Calculated properties

Calculations on orthorhombic MgSrSi (Pnma, no. 62) (uniaxially strained by +1% along [100]) with DFT-HSE06 yield a theoretical bandgap energy of 0.4 eV.

Calculations on HfTiVSe6 (Cm) (-3% uniaxial strain along [010]) with rev-vdW-DF2 yield a mean density of states in a window of roughly ±0.2 eV centred on E_F of 0.535 states/eV per atom, a spin polarisation in the vicinity of the Fermi level of 54.51 %, a maximum spin magnetic moment on a single atom of 0.918 μB, an E(ε) − E(0) of 6.200 meV per atom and a longitudinal stress in uniaxial tension (+) or compression (−) of -2.995 GPa.

Calculations on rhombohedral MoTa7 (R-3m, no. 166) (uniaxially strained by +1.2% along [1-100]) with DFT-PBEsol yield a V/N of 17 Å^3/atom.

Calculations on Cd5ZnSTe5 (P3m1) with r²SCANh yield a theoretical minimum direct band gap of 1.264 eV.